- fluorinated monoclinic HfO2(001), with 7.6 bridging F per nm², N atom (bonded to 2 C and Hf, and to Hf of the surface; one of 2 alike) of intact adsorbed Hf(NMe2)4, coverage 0.95 per nm²: PBEsol ΔSCF on r2SCAN+rVV10 geometries (remark: not checked against measurements; one of several forms of this termination; the surface is metastable, as it has a lower form) N 1s XPS chemical shift vs. N bonded to 2 C and one Hf in gaseous tetrakis(dimethylamido)hafnium 0.58 eV
- SiO$_{2}$/Si$_{3}$N$_{4}$, N atom (bonded to 3 Si at 1.73 to 1.85 Å; 2.6 Å from the defect's centre; 1.1 Å into the amorphous Si3N4 from the interface) at an O vacancy (charge 0; 0.4 Å into the amorphous SiO2 from the interface) in a stack: r2SCAN ΔSCF on HSE06 geometries (remark: atoms' shifts narrowly missed their lab check; one small model of the interface) defect-induced shift in the N 1s binding energy of the same atom -0.04 eV
- Si$_{3}$N$_{4}$ on polar-face Al$_{0.25}$Ga$_{0.75}$N, N atom (bonded to 2 Al at 1.88 to 1.97 Å, 1 Si at 1.93 Å and 1 Ga at 2.12 Å; 3.3 Å from the defect's centre; 0.4 Å into the Al0.25Ga0.75N from the interface at the N face (000-1) of Al0.25Ga0.75N) at an N vacancy (charge +1; 3.3 Å into the Al0.25Ga0.75N from the interface at the N face (000-1) of Al0.25Ga0.75N) in a stack: PBEsol ΔSCF on HSE06 geometries (remark: atoms' shifts narrowly missed their lab check; one small model of the interface) defect-induced shift in the N 1s binding energy of the same atom 0.45 eV, initial-state contribution to the N 1s core-level shift relative to the same atom without the defect 0.51 eV, ΔE$_{B}$^final(N 1s), screening term only, vs. the same atom without the defect -0.06 eV
- wurtzite GaN, In-Si pair (InGa–SiGa), charge +1, atom: N with 1 Si at 1.76 Å, 2 Ga at 1.99 to 2.00 Å and 1 In at 2.15 Å, 1.8 Å from the defect: r2SCAN ΔSCF (remark: such values missed their lab check) change in nitrogen 1s binding energy from its perfect-crystal value 0.72 eV, initial-state N 1s binding-energy shift with respect to the pristine crystal 0.64 eV, final-state term of the N 1s CLS (referenced to the defect-free bulk) 0.08 eV
- TiO$_{2}$(001) (anatase, hydroxylated, terminal OH at 4.7 nm⁻²), N atom (bonded to 2 N, and to Ti of the surface) of intact adsorbed benzotriazole, adsorbate coverage of 0.78 per nm²: r2SCAN ΔSCF on r2SCAN+rVV10 geometries (remark: not checked against measurements; the real surface's full reconstruction is left out) core-level N 1s binding-energy shift (relative to N bonded to 2 N in gaseous benzotriazole) 0.26 eV, initial-state part of the N 1s shift (relative to N bonded to 2 N in gaseous benzotriazole) 1.66 eV, final-state (screening) part of the N 1s shift (relative to N bonded to 2 N in gaseous benzotriazole) -1.40 eV
- hydroxylated rutile SnO2(110), with 4.7 terminal OH and 4.7 bridging OH per nm², N atom (in H3N2; bonded to 2 H and N; accepting an H bond from O, donating an H bond to O) of the adsorbed product of the step OH* + N2H4 → NHNH2* + H2O, coverage 0.78 per nm²: r2SCAN ΔSCF on r2SCAN+rVV10 geometries (remark: not checked against measurements; the product may have lower forms) ΔE$_{B}$(N 1s) relative to N coordinated by 2 H and one N in N$_{2}$H$_{4}$ gas -0.26 eV, N 1s chemical shift in the initial-state approximation, referenced to nitrogen bonded to 2 H and one N in the free N$_{2}$H$_{4}$ molecule 1.72 eV, final-state contribution to the N 1s core-level shift relative to N bonded to 2 H and N in gas-phase N$_{2}$H$_{4}$ -1.98 eV
- uncovered (110) face of molybdenum, N atom (in C10H24N3W; bonded to C and W, and to 2 Mo of the surface) of reacted W(NtBu)2(NMe2)2 (split into C10H24N3W (on Mo) and C2H6N (on Mo)), adsorbate coverage of 0.65 per nm²: PBEsol ΔSCF on r2SCAN+rVV10 geometries (remark: not checked against measurements; other products may be lower) core-level N 1s binding-energy shift (relative to N bonded to C and W in gaseous W(NtBu)2(NMe2)2, after adding the adsorbate-free surface's work function) 0.36 eV
- TiN(001)/a-Ta$_{2}$O$_{5}$/TiN(001) (+5.2 O/nm²), N atom (bonded to 6 Ti at 2.08 to 2.30 Å; 2.9 Å from the defect's centre; 2.1 Å into the electrode from the electrode's outer plane) at an N vacancy (in the electrode's outer plane) in a stack: LAK ΔSCF on r2SCAN geometries (remark: atoms' shifts narrowly missed their lab check; one small model of the interface) defect-induced shift in the N 1s binding energy of the same atom 0.22 eV
- cubic BN, Sc-on-B substitution (ScB), charge 0, atom: N with 3 B at 1.51 Å and 1 Sc at 1.89 Å, 1.9 Å from the defect: PBEsol ΔSCF on r2SCAN geometries (remark: such values missed their lab check) change in nitrogen 1s binding energy from its perfect-crystal value -1.14 eV
- Si$_{3}$N$_{4}$ on polar-face GaN, N atom (bonded to 2 Si at 1.73 to 1.76 Å and 1 Ga at 1.98 Å; 0.0 Å from the defect's centre; 1.3 Å into the amorphous Si3N4 from the interface at the Ga face (0001) of GaN) at an N dangling bond (backed by two Si and one Ga) (charge +1; 1.3 Å into the amorphous Si3N4 from the interface at the Ga face (0001) of GaN) in a stack: HSE06 ΔSCF (remark: atoms' shifts narrowly missed their lab check; one small model of the interface; includes a wider rearrangement of the stack; includes this model's interface dipole) N 1s XPS chemical shift relative to the average binding energy inside defect-free GaN 0.40 eV
- hydroxylated α-Al2O3(0001), with 15.3 bridging OH per nm², N atom (in C4H13AlN; bonded to 3 C and Al) of the adsorbed product of the step O-H* + AlH3(NEtMe2) → O-AlH2(NEtMe2)* + H2, coverage 0.73 per nm²: r2SCAN ΔSCF on r2SCAN+rVV10 geometries (remark: not checked against measurements; the product may have lower forms) core-level N 1s binding-energy shift (relative to N bonded to 3 C and Al in gaseous AlH3(NEtMe2)) -1.88 eV, initial-state part of the N 1s shift (relative to N bonded to 3 C and Al in gaseous AlH3(NEtMe2)) -1.07 eV, final-state (screening) part of the N 1s shift (relative to N bonded to 3 C and Al in gaseous AlH3(NEtMe2)) -0.81 eV
- uncovered (110) face of tungsten, N atom (bonded to 2 C and Ta, and to W of the surface; one of 3 alike) of intact adsorbed Ta(NMe2)5, adsorbate coverage of 0.88 per nm²: r2SCAN ΔSCF on r2SCAN+rVV10 geometries (remark: not checked against measurements; partly dissociated, with a bond stretched by over 18%; at best metastable, as a reacted form is lower) core-level N 1s binding-energy shift (relative to N bonded to 2 C and Ta in gaseous Ta(NMe2)5, a mean over 5 such atoms, after adding the adsorbate-free surface's work function) 0.57 eV, initial-state part of the N 1s shift (relative to N bonded to 2 C and Ta in gaseous Ta(NMe2)5, a mean over 5 such atoms, after adding the adsorbate-free surface's work function) 2.67 eV, final-state (screening) part of the N 1s shift (relative to N bonded to 2 C and Ta in gaseous Ta(NMe2)5, a mean over 5 such atoms, after adding the adsorbate-free surface's work function) -2.10 eV